With r2SCAN with HSE06's shift, we obtain for a-Ge-Te-As (38 at.% Te and 15 at.% As, balance Ge) (remark: a learned potential made the glass) a refractive index at 1550 nm of 4.766.

With r2SCAN with HSE06's shift, we obtain for amorphous Ge27Sb10Se34Te29 (remark: a learned potential made the glass) a refractive index at 1550 nm of 3.443.

Calculations on a-Se-Ge-S (38 at.% Ge and 5 at.% S, balance Se) with r2SCAN with HSE06's shift (remark: a learned potential made the glass) yield a refractive index at 1550 nm of 2.680.

Calculations on a-Ge-Te-Sb (39 at.% Te and 21 at.% Sb, balance Ge) with r2SCAN with HSE06's shift (remark: a learned potential made the glass) yield a refractive index at 1550 nm of 4.880.

Calculations on a-Se-Si (38 at.% Si, balance Se) with r2SCAN with HSE06's shift (remark: a learned potential made the glass) yield a refractive index at 1550 nm of 2.162.

With r2SCAN with HSE06's shift, we obtain for a-S-As-Te (19 at.% As and 8 at.% Te, balance S) (remark: a learned potential made the glass) a refractive index at 1550 nm of 2.452.

With r2SCAN with HSE06's shift, we obtain for a-Ge-S-Se (35 at.% S and 23 at.% Se, balance Ge) (remark: a learned potential made the glass) a refractive index at 1550 nm of 2.716.

Calculations on a-Se-Ge-Te (36 at.% Ge and 19 at.% Te, balance Se) with r2SCAN with HSE06's shift (remark: a learned potential made the glass) yield a refractive index at 1550 nm of 3.088.

With r2SCAN with HSE06's shift, we obtain for a-Si-Ge-Te-Se (25 at.% Ge, 25 at.% Te and 24 at.% Se, balance Si) (remark: a learned potential made the glass) a refractive index at 1550 nm of 3.275.

With r2SCAN with HSE06's shift, we obtain for amorphous Ge6Te78Se16 (remark: a learned potential made the glass) a refractive index at 1550 nm of 4.546.

Calculations on amorphous Ge47Sb15Se38 with r2SCAN with HSE06's shift (remark: a learned potential made the glass) yield a refractive index at 1550 nm of 4.085.

Calculations on amorphous Sb33Ge31Se36 with r2SCAN with HSE06's shift (remark: a learned potential made the glass) yield a refractive index at 1550 nm of 4.538.

Calculations on a-Ge-S-Te (32 at.% S and 30 at.% Te, balance Ge) with r2SCAN with HSE06's shift (remark: a learned potential made the glass) yield a refractive index at 1550 nm of 3.214.

Calculations on a-Te-Se-Ge-Sn (31 at.% Se, 23 at.% Ge and 14 at.% Sn, balance Te) with r2SCAN with HSE06's shift (remark: a learned potential made the glass) yield a refractive index at 1550 nm of 3.808.

Calculations on a-Se-Si-Ge (14 at.% Si and 5 at.% Ge, balance Se) with r2SCAN with HSE06's shift (remark: a learned potential made the glass) yield a refractive index at 1550 nm of 2.350.

With r2SCAN with HSE06's shift, we obtain for a-Se-Ge-Te (27 at.% Ge and 17 at.% Te, balance Se) (remark: a learned potential made the glass) a refractive index at 1550 nm of 2.688.

Calculations on a-Te-Sb (23 at.% Sb, balance Te) with r2SCAN with HSE06's shift (remark: a learned potential made the glass) yield a refractive index at 1550 nm of 5.129.

Calculations on a-Se-Ge-As (32 at.% Ge and 7 at.% As, balance Se) with r2SCAN with HSE06's shift (remark: a learned potential made the glass) yield a refractive index at 1550 nm of 2.652.

Calculations on a-Sb-S-Ge (35 at.% S and 8 at.% Ge, balance Sb) with r2SCAN with HSE06's shift (remark: a learned potential made the glass) yield a refractive index at 1550 nm of 4.419.

With r2SCAN with HSE06's shift, we obtain for a-Te-Se-Ge (24 at.% Se and 18 at.% Ge, balance Te) (remark: a learned potential made the glass) a refractive index at 1550 nm of 3.797.

Calculations on amorphous Ge14Se47Te39 with r2SCAN with HSE06's shift (remark: a learned potential made the glass) yield a refractive index at 1550 nm of 3.429.

With r2SCAN with HSE06's shift, we obtain for a-Ge-Te-Ag-Se (31 at.% Te, 17 at.% Ag and 5 at.% Se, balance Ge) (remark: a learned potential made the glass) a refractive index at 1550 nm of 5.039.

With r2SCAN with HSE06's shift, we obtain for amorphous As21Ge5Te74 (remark: a learned potential made the glass) a refractive index at 1550 nm of 4.745.

Calculations on a-Sb-Te-S (28 at.% Te and 19 at.% S, balance Sb) with r2SCAN with HSE06's shift (remark: a learned potential made the glass) yield a refractive index at 1550 nm of 4.759.